Simulation summary

| crystal | space group | method | result |
|---|---|---|---|
| Rh7B3 | P6_3mc | r²SCAN | resistivity at 300 K of a square wire 8 nm wide in r2SCAN, with any correction for spin-orbit coupling 116.8 μΩ cm; Drude lifetime of the electrons at 300 K in r2SCAN, with any correction for spin-orbit coupling 7.4 fs; phonon-limited resistivity at 77 K by Ziman's formula in r2SCAN, with any correction for spin-orbit coupling 17.96 μΩ cm; plasma energy in r2SCAN, with any correction for spin-orbit coupling 2.45 eV; rise of the phonon-limited resistivity with temperature at 300 K in r2SCAN, with any correction for spin-orbit coupling 0.366 % per K; ratio of the highest to the lowest resistivity by direction in r2SCAN, with any correction for spin-orbit coupling 1.07 |
| Sc3Zr2N4 | C2/m | r²SCAN | resistivity at 300 K of a square wire 8 nm wide in r2SCAN, with any correction for spin-orbit coupling 59.8 μΩ cm; Drude lifetime of the electrons at 300 K in r2SCAN, with any correction for spin-orbit coupling 14.2 fs; phonon-limited resistivity at 77 K by Ziman's formula in r2SCAN, with any correction for spin-orbit coupling 2.75 μΩ cm; plasma energy in r2SCAN, with any correction for spin-orbit coupling 2.93 eV; rise of the phonon-limited resistivity with temperature at 300 K in r2SCAN, with any correction for spin-orbit coupling 0.455 % per K; ratio of the highest to the lowest resistivity by direction in r2SCAN, with any correction for spin-orbit coupling 1.28 |
| YMgAl | P-62m | r²SCAN | resistivity at 300 K of a square wire 8 nm wide in r2SCAN, with any correction for spin-orbit coupling 45.2 μΩ cm; Drude lifetime of the electrons at 300 K in r2SCAN, with any correction for spin-orbit coupling 41.2 fs; phonon-limited resistivity at 77 K by Ziman's formula in r2SCAN, with any correction for spin-orbit coupling 5.26 μΩ cm; plasma energy in r2SCAN, with any correction for spin-orbit coupling 1.82 eV; rise of the phonon-limited resistivity with temperature at 300 K in r2SCAN, with any correction for spin-orbit coupling 0.370 % per K; ratio of the highest to the lowest resistivity by direction in r2SCAN, with any correction for spin-orbit coupling 2.79 |
| NbCoSi | Pnma | r²SCAN | resistivity at 300 K of a square wire 8 nm wide in r2SCAN, with any correction for spin-orbit coupling 78.5 μΩ cm; Drude lifetime of the electrons at 300 K in r2SCAN, with any correction for spin-orbit coupling 38.8 fs; phonon-limited resistivity at 77 K by Ziman's formula in r2SCAN, with any correction for spin-orbit coupling 4.44 μΩ cm; plasma energy in r2SCAN, with any correction for spin-orbit coupling 1.63 eV; rise of the phonon-limited resistivity with temperature at 300 K in r2SCAN, with any correction for spin-orbit coupling 0.402 % per K; ratio of the highest to the lowest resistivity by direction 1.99 |